DFT results

DFT-LDA gives GeSi2O6 (#21) (-0.5% biaxial strain in the (001) plane) a lattice constant a of 5.085 Å, a lattice constant b of 8.940 Å, a lattice constant c of 5.681 Å, a density of 2.891 g/cm³, a mean distance to the nearest neighbour of 1.620 Å and a shortest distance from O to its first shell of neighbours of 1.605 Å.